Calculated properties

formula	symmetry	functional	remark	highest zone-center phonon frequency [cm-1]
ordered GaP0.4As0.4Sb0.2	Imm2, #44	DFT (r2SCAN)	without LO-TO splitting	365
Ga3AlNSb3	Cm, #8	DFT (r2SCAN)	without LO-TO splitting	641